Computed values

Sc3Al (space group P63/mmc) by r2SCAN → width of the hyperbolic range of photon energy 0.00 eV, chroma C* 7, lightness L* 76, redness a* 5, yellowness b* 5, least plasma energy over polarisations 2.64 eV
Fe2Co2Al7 (space group I4/mmm) by r2SCAN → width of the hyperbolic range of photon energy 0.06 eV, chroma C* 1, lightness L* 76, redness a* -1, yellowness b* -1, least plasma energy over polarisations 0.52 eV
cubic Pd7Zn (space group Fm-3m, no. 225) by r2SCAN → width of the hyperbolic range of photon energy 0.00 eV, chroma C* 5, lightness L* 85, redness a* 2, yellowness b* 5, least plasma energy over polarisations 6.15 eV
Mg5FeRh6 (space group P4/mmm) by r2SCAN → width of the hyperbolic range of photon energy 0.00 eV, chroma C* 1, lightness L* 78.4, redness a* 0.00, yellowness b* 0.0, least plasma energy over polarisations 3.78 eV